{"formula": "O interstitial in amorphous InGaZnO4", "case": "peroxide when q = 0, with d(O–Ga) = 1.95, 2.16 Å for one O, d(O–Zn) = 1.99 Å and d(O–Ga) = 2.03 Å for the other", "xc": "HISS", "remark": "a learned potential made the glass; not checked against measurements, and a related check on crystals missed; a single hole may be bound too weakly; one site in one model; includes a lasting rearrangement of the glass", "effective electron correlation energy (U) [eV]": -1.46}
{"formula": "H interstitial near the nitrided SiO2/4H-SiC interface on the polar faces", "case": "1.0 Å into the amorphous SiO2 from interface 2, the C face, (000-1), of 4H-SiC against nitrided SiO2, bonded to 1 O at charge +1, bonded to 1 O at charge -1", "xc": "TASK", "remark": "one site in one model; the H stays a proton, with its electrons on the stack's own atoms; the same calculation in HSE06 missed its lab check", "effective correlation energy U_eff at charge state 0 [eV]": 0.70}